First-principles data

| crystal | case | functional | remark | isotropic ¹⁷⁷Hf hyperfine coupling a [MHz] | axial ¹⁷⁷Hf hyperfine coupling b (A∥ = a + 2b) [MHz] |
|---|---|---|---|---|---|
| monoclinic hafnia | Si replacing Hf adjacent to Al replacing Hf, charge 0, spin 1/2, about C1 symmetry, nucleus: Hf with 7 O at 2.03 to 2.32 Å, 2.14 Å from the atom with the most spin | r2SCAN on HSE06 geometries | a lower, rearranged state exists; the isotropic part lacks core polarization | -14.3 | -0.29 |